We ran r²SCAN on SrMg3Ir [Pm-3m, No. 221] and found that its DOS at EF is 0.46 per eV per atom.
When Ca2HoUO6 [R3, No. 146] is calculated with HSE (remark: 4f levels left out), the theoretical Eg (direct) is 4.06 eV.
When yellow-phase RbSnI3 [Pnma] is calculated with r²SCAN+rVV10, the electric field gradient Vzz at Rb is 1.18 ×10²¹ V/m², the ηQ(Rb) is 0.35, the absolute value of the nuclear quadrupole coupling constant of rubidium is 3.81 MHz, the highest NQR transition frequency for Rb is 1.94 MHz, the electric field gradient Vzz at Sn is -4.79 ×10²¹ V/m² and the ηQ(Sn) is 0.35.
We ran r²SCAN on ScZrAgIn [F-43m, No. 216] and found that its minimum Sc–Ag interatomic distance is 3.02 angstrom, its minimum Sc–In interatomic distance is 3.02 angstrom and its minimum Zr–Ag interatomic distance is 3.02 angstrom.
When RbTlSe [P21/m] is calculated with r²SCAN+rVV10, the theoretical Eg (direct) is 1.86 eV and the theoretical E_gap with SO coupling is 1.47 eV.
We ran r²SCAN on Sr3Cu2O6 [I4/mmm] and found that its DOS at EF is 0.17 per eV per atom.
We ran r²SCAN+rVV10 on FrLiMgS2 [I-4m2, No. 119] and found that its mean atomic volume is 25 Å3/atom.
We ran r²SCAN on TaMn12 [Fmm2, No. 42] and found that its orbital-resolved DOS at EF for Ta 5d (eV⁻¹ per Ta atom) is 0.80 and its orbital-resolved DOS at EF for Mn 3d (eV⁻¹ per Mn atom) is 0.52.
We ran r²SCAN on CaRh2Ga2B [P4/mmm, No. 123] and found that its n(Rh 4d) per atom summed over filled states is 8.3, its mean energy of the filled rhodium 4d states measured from the Fermi level is -3.66 eV, its n(Ga 4s) per atom summed over filled states is 1.2, its mean energy of the filled gallium 4s states measured from the Fermi level is -7.29 eV, its n(Ga 4p) per atom summed over filled states is 2.3 and its mean energy of the filled gallium 4p states measured from the Fermi level is -3.35 eV.
We ran r²SCAN on Ir7Zn [Fm-3m, No. 225] and found that its plasma frequency is 7.51 eV, its rms Fermi velocity ⟨v_F²⟩^(1/2) is 6.12 ×10⁵ m/s and its product of resistivity and mean free path is 5.91 ×10⁻¹⁶ Ω m².
We ran r²SCAN on U4Al7Si5 [I4/mmm] and found that its bulk elastic modulus is 82 GPa.
We ran r²SCAN+rVV10 on K3PoS2 [P-62m, No. 189] and found that its electric field gradient Vzz at Po is 155 ×10²¹ V/m², its ηQ(Po) is 0.00, its electric field gradient Vzz at S is 29.0 ×10²¹ V/m², its ηQ(S) is 0.00, its absolute value of the nuclear quadrupole coupling constant of sulfur is 48.6 MHz and its highest NQR transition frequency for S is 24.3 MHz.
We ran r²SCAN on La2MgAg3Ga4 [P-4m2, No. 115] and found that its heat of formation is -0.4 eV per atom.
We ran r²SCAN on ordered ScIn0.5Al0.5 [Cmmm, No. 65] and found that its n(Al 3p) per atom summed over filled states is 2.4 and its mean energy of the filled aluminum 3p states measured from the Fermi level is -2.40 eV.
We ran r²SCAN on NaGaCl2F2 [Cmcm, No. 63] and found that its electric field gradient Vzz at F is 11.4 ×10²¹ V/m² and its ηQ(F) is 0.16.
When SrGa2Sn4 [Cmmm, No. 65] is calculated with r²SCAN, the DOS at EF is 0.39 per eV per atom.